First-principles data

hexagonal lanthanum oxide (#164), zinc incorporated on the lanthanum sublattice (Zn_La), charge +1, spin 1, about Cs symmetry, nucleus: La with 7 O at 2.34 to 2.80 Å, 2.76 Å from the atom with the most spin, mean of 2 alike
functional: HSE06
remark: a lower, rearranged state exists; the isotropic part lacks core polarization
isotropic ¹³⁹La hyperfine coupling a: -7.47 MHz
axial ¹³⁹La hyperfine coupling b (A∥ = a + 2b): 0.60 MHz